Relaxed structures from a DFT study of these cases:
- bulk polar (Pca21) HfO2; stress-free
- bulk rock-salt HfN; stress-free
- a shorted capacitor of polar (Pca21) HfO2 (001) between Hf-ended HfN(111) electrodes; 8 cation planes thick, rock-salt HfN strained to fit the film, abrupt single-domain model

They can include metastable forms, forms that only their symmetry keeps from distorting, and reference structures, such as a clean host or a free molecule. Many lattices were held, and may come from another functional. Learned potentials proposed many of the starting structures, and made any amorphous part.

A periodic stack of film and electrode (88 Hf, 30 N and 96 O atoms), relaxed in r2SCAN+rVV10 with its third lattice vector free:
214
Lattice="5.2214 0 0 0 15.0354 0 0.0926 4.0041 31.3324" pbc="T T T"
Hf 5.059 0.034 0.019
Hf 5.027 4.968 0.027
Hf 2.42 7.58 0.026
Hf 2.449 12.507 0.02
O 3.354 0.951 0.708
O 0.823 1.584 0.727
O 3.434 10.958 0.729
O 0.743 11.593 0.709
O 3.347 5.931 0.769
O 0.737 6.614 0.766
O 1.387 3.998 1.074
O 3.999 8.546 1.075
O 4.027 13.601 1.125
O 1.417 13.978 1.124
O 4.007 3.514 1.177
O 1.398 9.031 1.178
Hf 0.179 2.59 2.484
Hf 2.77 4.93 2.49
Hf 0.16 7.614 2.489
Hf 2.79 9.955 2.484
Hf 0.157 12.624 2.465
Hf 2.767 14.956 2.465
O 4.538 0.891 3.145
O 1.928 11.656 3.145
O 1.927 1.616 3.181
O 4.518 5.909 3.181
O 1.908 6.633 3.18
O 4.54 10.929 3.179
O 3.835 3.553 3.717
O 1.217 3.972 3.689
O 3.829 8.572 3.687
O 1.225 8.99 3.713
O 3.823 13.588 3.692
O 1.212 13.994 3.693
Hf 2.435 2.597 5.003
Hf 5.039 4.93 5.001
Hf 2.43 7.612 4.999
Hf 5.05 9.949 4.999
Hf 2.434 12.628 4.99
Hf 5.045 14.956 4.99
O 3.281 10.911 5.646
O 3.288 0.885 5.654
O 0.67 1.636 5.653
O 3.285 5.895 5.661
O 0.673 6.647 5.656
O 0.679 11.663 5.652
O 3.981 3.551 6.244
O 1.37 3.979 6.232
O 3.984 8.566 6.224
O 1.373 8.991 6.234
O 3.983 13.577 6.228
O 1.373 14.007 6.229
Hf 0.169 2.601 7.516
Hf 2.781 4.922 7.515
Hf 0.166 7.613 7.507
Hf 2.778 9.946 7.504
Hf 0.173 12.636 7.509
Hf 2.782 14.955 7.512
O 1.934 6.65 8.149
O 4.549 10.908 8.142
O 1.936 1.644 8.154
O 4.541 5.89 8.162
O 1.933 11.669 8.157
O 4.545 15.913 8.157
O 3.844 8.569 8.74
O 1.234 8.99 8.743
O 3.845 3.548 8.767
O 1.235 3.979 8.759
O 3.848 13.577 8.755
O 1.235 14.01 8.76
Hf 2.424 2.601 10.036
Hf 5.04 4.915 10.03
Hf 2.441 7.607 10.007
Hf 5.052 9.95 10.005
Hf 2.43 12.642 10.026
Hf 5.034 14.956 10.034
O 0.647 1.658 10.65
O 0.665 6.655 10.639
O 3.275 10.902 10.637
O 3.279 5.882 10.669
O 0.668 11.676 10.664
O 3.258 15.898 10.65
O 3.985 8.567 11.246
O 1.374 8.99 11.247
O 3.97 3.542 11.291
O 1.356 3.986 11.287
O 3.966 13.571 11.284
O 1.359 14.014 11.287
Hf 2.793 4.9 12.547
Hf 0.173 7.602 12.493
Hf 2.784 9.953 12.493
Hf 0.18 12.656 12.542
Hf 0.169 2.588 12.559
Hf 2.779 14.969 12.557
O 1.97 1.699 13.106
O 1.959 6.665 13.116
O 4.569 10.891 13.113
O 4.581 15.856 13.105
O 4.568 5.877 13.161
O 1.953 11.676 13.16
O 3.856 3.527 13.826
O 1.254 4.001 13.818
O 3.866 8.574 13.753
O 1.255 8.98 13.752
O 3.862 13.554 13.814
O 1.243 14.026 13.822
Hf 2.468 7.583 14.958
Hf 5.079 9.971 14.956
Hf 2.365 2.609 15.076
Hf 5.024 4.903 15.058
Hf 2.411 12.651 15.054
Hf 4.976 14.948 15.073
O 3.167 15.845 15.477
O 0.557 16.745 15.48
O 3.263 5.86 15.586
O 0.723 6.63 15.648
O 3.332 10.925 15.641
O 0.652 11.691 15.595
O 4.025 8.578 16.283
O 1.412 8.984 16.281
O 3.873 3.543 16.371
O 1.238 4.036 16.413
O 3.847 13.515 16.408
O 1.26 14.012 16.368
Hf 0.254 7.651 17.449
Hf 2.863 9.908 17.445
Hf 0.077 2.542 17.535
Hf 2.688 15.009 17.529
Hf 2.809 4.85 17.587
Hf 0.191 12.699 17.58
O 4.583 15.698 17.834
O 1.973 16.882 17.835
O 4.151 6.272 18.01
O 1.568 11.307 18.02
O 1.477 6.392 18.715
O 4.124 11.157 18.69
Hf 4.544 15.55 19.981
Hf 1.941 17.032 19.981
Hf 4.499 6.496 20.109
Hf 1.88 11.058 20.118
Hf 1.858 8.042 20.178
Hf 4.471 9.514 20.182
Hf 4.462 3.506 20.32
Hf 1.843 14.041 20.325
Hf 1.826 5.026 20.357
Hf 4.437 12.522 20.362
N 2.763 6.534 21.546
N 2.712 3.488 21.583
N 0.095 5.037 21.601
N 0.134 8.015 21.565
N 2.745 9.53 21.57
N 0.148 11.014 21.553
N 2.703 12.51 21.615
N 0.094 14.057 21.591
N 2.767 15.558 21.566
N 0.155 17.019 21.559
Hf 1.007 3.504 22.921
Hf 3.622 5.024 22.929
Hf 1.009 6.516 22.905
Hf 3.621 8.009 22.887
Hf 1.01 9.544 22.891
Hf 3.61 11.029 22.913
Hf 0.999 12.516 22.939
Hf 3.615 14.036 22.921
Hf 0.989 15.55 22.877
Hf 3.598 17.036 22.878
N 4.479 3.508 24.301
N 1.863 5.023 24.319
N 4.485 6.53 24.324
N 1.872 8.023 24.31
N 4.49 9.509 24.31
N 1.881 11.018 24.326
N 4.47 12.543 24.332
N 1.856 14.044 24.313
N 4.479 15.535 24.307
N 1.881 17.029 24.296
Hf 0.142 17.04 25.647
Hf 2.742 3.509 25.657
Hf 0.119 5.016 25.686
Hf 2.733 6.503 25.71
Hf 0.129 8.002 25.698
Hf 2.741 9.524 25.665
Hf 0.129 11.037 25.663
Hf 2.728 12.535 25.693
Hf 0.121 14.039 25.715
Hf 2.741 15.537 25.682
N 1.009 3.502 26.985
N 3.611 5.019 27.028
N 1.006 6.505 27.039
N 3.608 8.005 27.013
N 0.997 9.522 26.985
N 3.606 11.036 26.997
N 0.988 12.542 27.031
N 3.613 14.042 27.032
N 1.005 15.533 27.016
N 3.624 17.045 26.98
Hf 4.464 9.526 28.338
Hf 1.85 11.023 28.343
Hf 1.91 17.044 28.338
Hf 4.521 18.54 28.336
Hf 1.865 5.018 28.401
Hf 1.881 8.023 28.415
Hf 4.48 12.527 28.421
Hf 4.478 15.537 28.397
Hf 4.476 6.517 28.451
Hf 1.857 14.035 28.452
O 0.975 9.536 29.699
O 3.588 11.004 29.702
O 3.663 17.16 29.755
O 1.053 18.424 29.753
O 3.673 8.075 29.901
O 1.056 12.477 29.907
Hf 2.6 6.586 31.263
Hf 5.212 13.964 31.261
